Crystal  Symmetry  System  Functional  Remark  Result
AlAs (aluminum arsenide)  F-43m  antiphase domain boundary on (110), after sliding sideways from the ideal structure, with 2×10²⁰ free holes per cm³  HSE06 on r2SCAN geometries  not checked against measurements; the cell has little or no gap  planar fault energy 883 mJ/m²
OH-terminated MgO(111) with a bridging OH density of 13.1 nm⁻²  -  Mg atom (bonded to 3 O of the surface) of the adsorbed product of the step O-H* + O-Mg(C5H5)* → (O)2Mg* + CpH (earlier: MgCp2 binds at O-H and loses Cp as CpH), coverage 1.09 per nm²  PBEsol ΔSCF on r2SCAN+rVV10 geometries  its lab check passed, but had no case like this; its calibration, in a metal, may not carry over; the product may have lower forms  Mg 2p3/2 BE (vs. E$_{vac}$ of the adsorbate-free surface, one-point calibration to experiment) 53.02 eV
Si (silicon)  -  $\mathrm{N_{Si}}$, charge 0, spin 1/2, about C3v symmetry, nucleus: N with 3 Si at 1.84 Å, part of the defect, 3.14 Å from the atom with the most spin  r2SCAN on HSE06 geometries  in a test radical the isotropic part was over 25% off the all-electron value  ¹⁴N Fermi contact hyperfine constant 37.9 MHz; b(¹⁴N) in A∥ = a + 2b 2.15 MHz
gaseous IrH(PF3)2  -  name: hydridobis(trifluorophosphine)iridium  r2SCAN-D4//ωB97X-D3(BJ)  not checked against measurements  ionisation energy (vertical) 8.90 eV; IE_ad 8.01 eV; vertical electron affinity EA_v 1.50 eV; adiabatic electron affinity (EA_a) 2.23 eV; vertical detachment energy of the anion 2.74 eV
exchange reaction Sn(OH)$_3$(OGa(OH)$_2$(H$_2$O)) + H$_3$PO$_4$ → P(O)(OH)$_2$(OGa(OH)$_2$(H$_2$O)) + Sn(OH)$_4$ in aqueous medium  -  undissociated molecules at 1 mol/L in pure water, no explicit solvent  ωB97M-V/SMD//B3LYP-D4  checked against only a few measurements  Gibbs free energy of reaction at 25 °C -38.0 kJ/mol; reaction energy (electronic, no ZPE or thermal corrections) -29.0 kJ/mol
alpha-alumina  R-3c  $\mathrm{Sn_{Al}}$, in its lowest form at each charge  DD-r2SCAN  not checked against measurements  ΔV$_{rel}$ (q = +1, E$_F$ = E$_V$) 8.7 Å^3; defect relaxation volume in charge state +1 at E$_F$ = E$_{CBM}$ 16.8 Å^3; linear strain dependence of the formation energy under in-plane biaxial tension on (001), defect charge +1, Fermi level pinned at the valence band edge -167 meV/%; formation energy change per unit tensile strain under [100] uniaxial stress, q = +1, E$_F$ at the valence band maximum -59 meV/%
α-cristobalite SiO$_2$(101) with 4.9 Q3 silanols (single Si-OH) per nm²  -  reaction O-Hf(C5H5)(NMe2)2* + O3 → O-Hf(NMe2)2(C5H5O3)* (oxidant's insertion; following O-H* + HfCp(NMe2)3 → O-Hf(C5H5)(NMe2)2* + HNMe2; the grafted Hf is bonded to one O of the surface), 1.63 nm² cell  rev-vdW-DF2//r2SCAN+rVV10  not checked against measurements; a lower path may exist; a spin crossing wasn't calculated; one determinant describes ozone poorly  E$_{TS}$ relative to separated reactants -0.20 eV; reverse activation energy 0.45 eV
amorphous HfO$_2$ with a surface fluorine density of 6.7 nm⁻²  -  C atom (bonded to H, N and C; one of 2 alike) of intact adsorbed pyridine, coverage 0.84 per nm²  PBEsol ΔSCF on r2SCAN+rVV10 geometries  its lab check passed, but had no case like this; one small patch, and a learned potential made the glass; the surface is metastable, as it has a lower form  C 1s BE (vs. E$_{vac}$ of the adsorbate-free surface, one-point calibration to experiment) 291.56 eV
Ba-Ga-Al compound Ba$_3$Ga$_2$Al$_3$  P6$_3$/mmc  r2SCAN structure  DFT-PBEsol  -  (ρ₀λ)_a, constant mean free path 34.0 ×10⁻¹⁶ Ω m²; resistivity–mean free path product for transport along c, constant-λ approximation 22.9 ×10⁻¹⁶ Ω m²; ρ×λ figure of merit (constant mean free path, from the isotropic average of the conductivity tensor) 29.3 ×10⁻¹⁶ Ω m²
elementary step COOH* + * → CO$_2$* + H* on tetragonal WSi$_2$(112) with Si termination  -  -  rev-vdW-DF2  -  O–H distance in the transition state, breaking bond 1.27 Å; magnitude of the imaginary frequency at the transition state in the rigid-slab approximation 1208 cm^-1; Bader charge on the adsorbate in the transition state (net) -1.09 e; ZPE correction to the forward barrier -0.15 eV
Co lattice-matched in-plane to an Al(110) substrate  -  -  DFT-PBEsol  the same calculation in r2SCAN+rVV10 missed its lab check on wetting; includes a change of the substrate itself; a form with a torn or sheared substrate is lower  per-atom energy of deposited monolayer 1 relative to the unstrained bulk metal (negative if the film wets the substrate) 0.05 eV; energy per atom to add ML 2, referenced to strain-free bulk metal 1.04 eV; areal energy cost of depositing the first monolayer from the bulk metal (negative if favorable) 0.07 J m-2; binding energy per atom of the first monolayer relative to free atoms (positive = bound) 5.77 eV; E$_{buried}$ − E$_{overlayer}$ per film atom, for the first monolayer under the top substrate layer -0.80 eV
amorphous InGaZnO4 of low density (5.53 g/cm³)  -  O atom (bonded to 2 In and 1 Zn at 1.91 to 2.08 Å), defect-free, quenched sample 2  DFT-r2SCAN  such values missed their lab check; a learned potential made the glass  electric quadrupole coupling constant C_Q of the O-17 nucleus 4.65 MHz; η (EFG) 0.61
amorphous indium gallium zinc oxide with an atomic ratio of In:Ga:Zn = 2:2:1  -  Zn atom (with a share of the trapped electrons; neighbours O at 2.03, 2.10 and 2.18 Å; nearest metal Ga at 2.50 Å; 4.5 Å from the defect) at interstitial H (charge -1; as a hydroxyl; nearest metals Zn at 2.5 Å, In at 2.7 Å, In at 2.8 Å, Ga at 2.9 Å and Zn at 2.9 Å)  DFT-r2SCAN  such values missed their lab check; a learned potential made the glass; it may ionize in a larger cell; metals trap two of the electrons, and in HSE06 such forms are almost never as stable as charge +1; includes a lasting rearrangement of the glass  ⁶⁷Zn quadrupole coupling C_Q (eQV_zz/h) 16.3 MHz; η (EFG) 0.51
an isolated pair of neutral Ca and Cu atoms  -  lowest electronic state found, relative to the separate atoms  scalar-relativistic LDA  not checked against measurements  E$_{int}$ at R = 1.8 Å 0.313 eV; E$_{int}$ at R = 2 Å -1.107 eV; E$_{int}$ at R = 2.2 Å -1.787 eV
neutral Ba atom interacting with a neutral Bi atom in vacuum  -  lowest electronic state found, relative to the separate atoms  scalar-relativistic LDA  not checked against measurements  E$_{int}$ at R = 0.9 Å 617.2 eV; E$_{int}$ at R = 1 Å 396.1 eV; E$_{int}$ at R = 1.1 Å 260.3 eV
4H-silicon carbide  -  ($\mathrm{H_{i}}$ + $\mathrm{Al_{Si}}$) complex, 4H polytype, charge -1, spin 1/2, on the quasi-cubic site of Si, about Cs symmetry, nucleus: H with 3 Si at 1.94 to 2.02 Å and 3 C at 2.06 to 2.12 Å, part of the defect and with the most spin  PBEsol on HSE06 geometries  this charge is never the stable one  isotropic ¹H HFCC a$_{iso}$ 866 MHz; ¹H dipolar hyperfine coupling T (A∥ = a$_{iso}$ + 2T) 0.60 MHz; integrated spin magnetization in the atom's Voronoi volume 0.417 electrons